Simulation summary

When neutral indium on the gallium site in In2GaSb3 (P3m1) (supercell of 24 atoms) is calculated with LDA (remark: doubtful), the density of states N(E) averaged over approximately EF ± 0.4 eV is 0.046 states/eV per atom.
We ran r²SCAN on B substituting for C in Hf4CN3 (Pm-3m) (1 in 4) and found that its density of states N(E) averaged over approximately EF ± 0.4 eV is 0.255 states/eV per atom.
We ran LDA on Ni substituting for Al in SiAl2 (I4/mmm) (1 in 18) and found that its density of states N(E) averaged over approximately EF ± 0.4 eV is 0.404 states/eV per atom.
We ran optB88-vdW on W substituting for Nb in Ta3NbC4 (Pm-3m) (1 in 4) and found that its density of states N(E) averaged over approximately EF ± 0.4 eV is 0.335 states/eV per atom.